Q: What does r2SCAN give for a (11$\bar{2}$0)-oriented surface of BaGeOsO$_6$ [No. 149] (film thickness 10.3 Å)?
A: The surface energy per unit area is 0.49 J/m².

Task: estimate the r2SCAN result for a (001)-oriented surface of Fe$_3$Co$_2$ [No. 139] (film thickness 7.0 Å) (remark: doubtful: it includes the strain energy of another functional's geometry).
Answer: surface energy per unit area 2.80 J/m²

Q: What does PET-OMat-S (machine-learned potential) give for a (11$\bar{2}$0)-oriented surface of SrPtZn [No. 194] (film thickness 6.5 Å)?
A: The surface energy per unit area is 0.78 J/m².

Task: estimate the PBEsol result for a (11$\bar{2}$0)-oriented surface of La$_2$RhAs$_2$ [No. 194] (film thickness 6.4 Å).
Answer: surface energy per unit area 1.27 J/m²

Task: estimate the r2SCAN result for a (11$\bar{2}$0)-oriented surface of IrCu$_3$Al$_6$ [No. 156] (film thickness 8.3 Å).
Answer: surface energy per unit area 1.43 J/m²

Task: estimate the r2SCAN result for a (10$\bar{1}$0)-oriented surface of Mg$_3$Y$_3$PdCu$_2$ [No. 189] (film thickness 19.2 Å).
Answer: surface energy per unit area 1.24 J/m²

Task: estimate the HISS result for a (010)-oriented surface of Zn$_2$SnAs$_3$ [No. 9] (film thickness 18.3 Å) (remark: doubtful: it includes the strain energy of another functional's geometry).
Answer: surface energy per unit area 0.74 J/m²

Q: What does PBEsol give for the (110) surface of BaAu2 [I41/amd] (6.3 Å film)?
A: The surface energy per unit area is 0.54 J/m².